[scalar-relativistic r2SCAN] system of two uncharged Au atoms in free space, putative electronic ground state: HOMO level at 1.6 Å separation = -5.16 eV, HOMO level at 1.8 Å separation = -5.48 eV, HOMO level at 2 Å separation = -5.78 eV, HOMO level at 2.2 Å separation = -6.08 eV, HOMO level at 2.4 Å separation = -6.32 eV
[scalar-relativistic r2SCAN] an isolated pair of neutral Sn and Lu atoms, lowest electronic state found: HOMO level at 1.5 Å separation = -4.42 eV, HOMO level at 1.6 Å separation = -4.42 eV, HOMO level at 1.8 Å separation = -4.46 eV, HOMO level at 2 Å separation = -4.13 eV, HOMO level at 2.2 Å separation = -4.29 eV, HOMO level at 2.4 Å separation = -3.95 eV
[scalar-relativistic r2SCAN] free pair of neutral ruthenium and xenon atoms, putative electronic ground state: HOMO level at 2.4 Å separation = -3.50 eV, HOMO level at 2.6 Å separation = -3.98 eV, HOMO level at 2.8 Å separation = -4.18 eV, HOMO level at 3 Å separation = -4.22 eV, HOMO level at 3.25 Å separation = -4.20 eV
[scalar-relativistic r2SCAN] an isolated pair of neutral H and Hg atoms, lowest electronic state found: HOMO level at 0.7 Å separation = -3.24 eV, HOMO level at 0.8 Å separation = -3.36 eV, HOMO level at 0.9 Å separation = -3.51 eV, HOMO level at 1 Å separation = -3.70 eV, HOMO level at 1.1 Å separation = -3.91 eV, HOMO level at 1.2 Å separation = -4.13 eV
[scalar-relativistic r2SCAN] an isolated pair of neutral N and Ir atoms, lowest electronic state found: HOMO level at 1.1 Å separation = -5.30 eV, HOMO level at 1.2 Å separation = -5.61 eV, HOMO level at 1.3 Å separation = -5.85 eV, HOMO level at 1.4 Å separation = -6.02 eV, HOMO level at 1.5 Å separation = -6.13 eV
[scalar-relativistic r2SCAN] free pair of neutral lithium and zirconium atoms, putative electronic ground state: HOMO level at 2.4 Å separation = -3.14 eV
[scalar-relativistic r2SCAN] free pair of neutral potassium and antimony atoms, putative electronic ground state: HOMO level at 1.2 Å separation = -4.07 eV, HOMO level at 1.3 Å separation = -4.01 eV, HOMO level at 1.4 Å separation = -3.97 eV, HOMO level at 1.5 Å separation = -3.95 eV, HOMO level at 1.6 Å separation = -3.93 eV, HOMO level at 1.8 Å separation = -3.88 eV
[scalar-relativistic r2SCAN] system of two uncharged Cr atoms in free space, putative electronic ground state: HOMO level at 0.5 Å separation = -3.87 eV, HOMO level at 0.6 Å separation = -4.47 eV, HOMO level at 0.7 Å separation = -4.31 eV, HOMO level at 0.8 Å separation = -4.12 eV, HOMO level at 0.9 Å separation = -4.03 eV, HOMO level at 1 Å separation = -3.97 eV
[scalar-relativistic r2SCAN] an isolated pair of neutral Se and Rh atoms, lowest electronic state found: HOMO level at 0.3 Å separation = -4.47 eV, HOMO level at 0.35 Å separation = -1.22 eV, HOMO level at 0.4 Å separation = -2.56 eV, HOMO level at 0.45 Å separation = -5.61 eV, HOMO level at 0.5 Å separation = -5.67 eV, HOMO level at 0.6 Å separation = -4.81 eV
[scalar-relativistic r2SCAN] free pair of neutral nitrogen and vanadium atoms, putative electronic ground state: HOMO level at 0.8 Å separation = -2.93 eV, HOMO level at 0.9 Å separation = -3.10 eV, HOMO level at 1 Å separation = -3.35 eV, HOMO level at 1.1 Å separation = -3.67 eV, HOMO level at 1.2 Å separation = -3.99 eV, HOMO level at 1.3 Å separation = -4.29 eV
[scalar-relativistic r2SCAN] free pair of neutral iron and gold atoms, putative electronic ground state: HOMO level at 0.8 Å separation = -4.35 eV, HOMO level at 0.9 Å separation = -4.41 eV, HOMO level at 1 Å separation = -4.52 eV, HOMO level at 1.1 Å separation = -4.53 eV, HOMO level at 1.2 Å separation = -4.19 eV, HOMO level at 1.3 Å separation = -3.91 eV
[scalar-relativistic r2SCAN] an isolated pair of neutral Zr and Mo atoms, lowest electronic state found: HOMO level at 0.3 Å separation = -1.29 eV, HOMO level at 0.35 Å separation = -2.91 eV, HOMO level at 0.4 Å separation = -1.28 eV, HOMO level at 0.45 Å separation = -3.10 eV, HOMO level at 0.5 Å separation = -3.26 eV, HOMO level at 0.6 Å separation = -3.32 eV
[scalar-relativistic r2SCAN] free pair of neutral tellurium and xenon atoms, putative electronic ground state: HOMO level at 3.75 Å separation = -5.41 eV
[scalar-relativistic r2SCAN] an isolated pair of neutral N and Ca atoms, lowest electronic state found (remark: the basis may hold a barely bound electron too tightly): HOMO level at 0.5 Å separation = -0.71 eV
[scalar-relativistic r2SCAN] free pair of neutral rubidium and iridium atoms, putative electronic ground state: HOMO level at 2.4 Å separation = -3.97 eV
[scalar-relativistic r2SCAN] free pair of neutral chlorine and zinc atoms, putative electronic ground state: HOMO level at 1.1 Å separation = -4.15 eV, HOMO level at 1.2 Å separation = -4.40 eV, HOMO level at 1.3 Å separation = -4.62 eV, HOMO level at 1.4 Å separation = -4.81 eV, HOMO level at 1.5 Å separation = -4.98 eV, HOMO level at 1.6 Å separation = -5.15 eV